DFT results

formula  case  functional  remark  result
HfO2(-111) (monoclinic, clean surface)  band of the antisymmetric Mo-Cl stretch of Cl bonded to Hf and Mo (mixed with the skeletal bend at Mo bonded to four Cl and two O; one mode per cell) at the reacting site after the step MoCl5 → MoCl4* + Cl*, supercell cross-section 1.3 nm²  rev-vdW-DF2  such values missed their lab check in r2SCAN+rVV10; the product may have lower forms; less sure, as it couples to atoms that were held  harmonic wavenumber 309 cm-1
hydroxylated α-cristobalite SiO2(101) (single silanols, 4.9 OH/nm²)  band of the bend of SiH bonded to two N and O (the higher in wavenumber of 2 such; one mode per cell) at the reacting site after the step Hf-O-H* + SiH(NMe2)3 → Hf-O-SiH(NMe2)2* + HNMe2 (earlier: HfCl4 binds at O-H and loses Cl as HCl, then H2O replaces the grafted group's Cl with OH, releasing HCl (three times)), supercell cross-section 1.6 nm²  r2SCAN+rVV10  such values missed their lab check in r2SCAN+rVV10; the product may have lower forms  harmonic wavenumber 874 cm-1
GaN  nearest-neighbor B(Ga)–O(N) pair, charge +1, Cs symmetry, local vibrational mode: the highest of 10  HSE06 at r2SCAN's lattice  -  harmonic wavenumber 951 cm-1
Si(110) slab with H atoms on the remaining surface sites  band of the bend of GeH bonded to Ge and two Si (2 modes per cell) at the reacting site after the step GeH4(g) → GeH3* + H* (at two bonded surface atoms (bare Ge and bare Ge)), supercell cross-section 1.3 nm²  PBEsol  the product may have lower forms  harmonic wavenumber (intensity-weighted mean) 548 cm-1
bare molybdenum (110) substrate  band of the umbrella of CH3 bonded to Mo and Si (mixed with the antisymmetric deformation of CH3 bonded to Mo and Si; 2 modes per cell) at the reacting site before the step F* + SiMe3* → SiMe3F (earlier: SiMe3F dissociates at its bond to F), supercell cross-section 1.1 nm²  PBEsol  such values missed their lab check in r2SCAN+rVV10  harmonic wavenumber (intensity-weighted mean) 1287 cm-1
bare iridium (111) substrate  band of the bend of CH bonded to two C, Ir and Ru (the 3rd highest in wavenumber of 3 such; 2 modes per cell) at the reacting site after the step Ru(EtCp)2 → C14H17Ru* + H* (Ru(EtCp)2 dissociates at a C-H bond of an ethyl's CH3), supercell cross-section 1.0 nm²  PBEsol  such values missed their lab check in r2SCAN+rVV10; the product may have lower forms  harmonic wavenumber (intensity-weighted mean) 502 cm-1
Ru(0001) covered by a quarter monolayer of hcp-hollow O in a (2×2) structure  band of the bend of CH bonded to two C and Pt (mixed with the C-C stretch of CH bonded to two C and Pt; the 3rd highest in wavenumber of 7 such; 2 modes per cell) at the reacting site after the step Pt(MeCp)Me3 → Pt(MeCp)Me2* + Me*, supercell cross-section 1.0 nm²  rev-vdW-DF2  such values missed their lab check in r2SCAN+rVV10; the product may have lower forms  harmonic wavenumber (intensity-weighted mean) 1029 cm-1
NH2/NH-terminated β-Si3N4(0001) (6.0 NH2 nm⁻², 6.0 NH nm⁻²)  band of the twist of NH2 bonded to Hf and Si (mixed with the rock of NH2 bonded to Hf and Si; the lower in wavenumber of 2 such; one mode per cell) at the reacting site after the step N-H* + N-Hf(NH2)3* → (N)2Hf(NH2)2* + NH3 (earlier: HfCl4 binds at N-H and loses Cl as HCl, then NH3 replaces the grafted group's Cl with NH2, releasing HCl (three times)), supercell cross-section 1.5 nm²  PBEsol  such values missed their lab check in r2SCAN+rVV10; the product may have lower forms  harmonic wavenumber 872 cm-1